DFT results

compound; symmetry; case; experimental value; method; remark; result
delafossite YCuO₂; R3̄m; tungsten at the copper position, 1 in 13; undoped YCuO2 (phase not stated): optical gap = 3.5 eV; DD-RSH-CAM; doubtful; theoretical widest band gap in the vicinity of the Fermi level 2.541 eV
Pb₂AlTaO₆; R3̄; germanium at the aluminum position, 1 in 4; -; GGA-PBEsol; -; "lattice parameter a 5.543 angstrom; c 13.59 angstrom; mean distance between the dopant and its 6 nearest neighbours 1.909 angstrom; volume change per atom 0.560 %"